With HSE, we obtain for Li6 Mn1 O4 (space group P4<sub>2</sub>/nmc) a computed least direct gap of 4.14 eV, a density of 2.66 g/cm³ and an energy above competing phases of -2 meV/atom.

Calculations on Al2 O6 Ru1 (space group Pnma) with r²SCAN yield an energy of formation of -2.11 eV per atom.

With r²SCAN, we obtain for Co1 Mg4 Ni1(110) surface (space group F-43m) a surface energy of 1.14 J/m².

Calculations on Co1 N5 Ti2 W1 (space group C2/m) with r²SCAN yield an energy of formation of -0.94 eV per atom.

With r²SCAN, we obtain for As4 Ba2 Fe3 Ir1 (space group C222) a net moment of 0.20 μB per atom.

Calculations on V2MoO7 (space group P-1) with HSE06+D3 yield a volume of 13.9 Å³ per atom.

Calculations on Ga1 Ge4 Rb12 S18 V1 (space group Cm) with r2SCAN+rVV10 yield a density of 3.10 g/cm³ and a cohesive energy of 3.65 eV/atom.

Calculations on Ga1 P1 S1 Zn1 (space group R3m) with r²SCAN yield a density of 4.12 g/cm³, an energy above competing phases of 25 meV/atom and a cohesive energy of 3.39 eV/atom.

Calculations on C1 N2 Y6 (space group C2/m) with r2SCAN+rVV10 yield an energy of formation of -1.01 eV per atom.

With r²SCAN, we obtain for Li3 Pd1 Te2 (space group Immm) a shear modulus of 15 GPa and a Young's modulus of 39 GPa.

With r2SCAN+rVV10, we obtain for Ag1 As1 Co1 (space group Pm) an energy of formation of -0.09 eV per atom.

Calculations on Co5 Ga1 Ir2 (space group Cmmm) with r²SCAN yield a largest atomic moment of 2.18 μB, a magnetisation of 1.28 T, a size of the spin polarisation at Fermi level of 61 % and a lead of parallel spins over the best other order of 91 meV per magnetic atom.

With r²SCAN, we obtain for the (010) surface of Rb2NiAs2 (space group Cmcm) (no spin) an ionization potential of 1.20 eV.

Calculations on half-Heusler LiInGe with G₀W₀@HSE06 with spin-orbit coupling yield an inversion energy by G0W0 (negative if inverted) of 0.09 eV, a margin of the class by G0W0 of 0.09 eV and a lasting inversion energy by G0W0 of 0.09 eV.

Calculations on Co3 Rh4 Zr1 (space group P4/mmm) with r²SCAN yield a largest atomic moment of 2.31 μB, a magnetisation of 0.88 T, a size of the spin polarisation at Fermi level of 43 % and a lead of parallel spins over the best other order of 61 meV per magnetic atom.

Calculations on Co2 Ge3 Rh3 (space group Pbam) with r²SCAN yield a shear modulus of 62 GPa and a Young's modulus of 167 GPa.

Calculations on V4Ni5 (space group I4/mmm) with r²SCAN yield a largest atomic moment of 0.62 μB, a magnetisation of 0.00 T, a size of the spin polarisation at Fermi level of 0.00 % and a lead of parallel spins over the best other order of -6 meV per magnetic atom.

Calculations on Al2 O6 W1 (space group P4<sub>2</sub>/mnm) with r²SCAN yield a net moment of 0.00 μB per atom.

Calculations on Li6 Si1 Ti1 (space group Pmn2<sub>1</sub>) with r²SCAN (remark: the magnetic order is undecided) yield a largest atomic moment of 0.40 μB, a magnetisation of 0.00 T, a size of the spin polarisation at Fermi level of 0.00 % and a lead of parallel spins over the best other order of 0.0 meV per magnetic atom.

Calculations on Mo2 P2 Sb3 (space group Amm2) with r2SCAN+rVV10 yield an energy of formation of -0.29 eV per atom.

Calculations on Be3 Cu1 O4 (space group I-42m) (double counting: following, bands: r2scan, kelvin: 600) with r2SCAN+DMFT at 600 K yield a magnetic ions' share of the states at the poorer edge of the gap by DMFT, taken as 0 if there is no gap or a wide band sets it of 46 %.

Calculations on Al1 Bi2 Ge5 (space group Cm) with r2SCAN+rVV10 yield a volume of 25.6 Å³ per atom.

Calculations on Cu1 Si2 V1 (space group I4/mmm) with r²SCAN yield a volume of 12.2 Å³ per atom.

Calculations on C2 Fe4 Mn3 Si2 V3 (space group F-43m) (double counting: fixed, bands: r2scan, kelvin: 600) with r2SCAN+DMFT at 600 K with a fixed double counting yield a magnetic ions' share of the states at the poorer edge of the gap by DMFT, taken as 0 if there is no gap or a wide band sets it of 0.00 %.

With r2SCAN+U+rVV10, we obtain for Mn2 O6 U1 Zn1 (space group R3) a net moment of 0.00 μB per atom.

With r²SCAN, we obtain for N1 O2 Ta2 (space group P-6m2) a volume of 12.8 Å³ per atom.

Calculations on Fe4 Ge6 Ni2 Y3 (space group I4/mmm) with GGA-PBEsol yield an energy of formation of -0.60 eV per atom.

With r²SCAN, we obtain for the (201) surface of V4Rh (space group C2/m) a surface energy of 3.05 J/m².

With r2SCAN+U, we obtain for Mn1 O6 Sr1 W1 (space group Pna2<sub>1</sub>) an energy of formation of -2.44 eV per atom.

Calculations on Co2 Fe11 Rh3 (space group Pm-3m) with r²SCAN yield a net moment of 2.36 μB per atom.

With r²SCAN, we obtain for Co1 Fe1 Ni4(021) surface (space group Pmmm) a surface energy of 2.49 J/m².

With r2SCAN+rVV10, we obtain for Ag5BiSeS3 (space group P4/mbm) a volume of 21.3 Å³ per atom.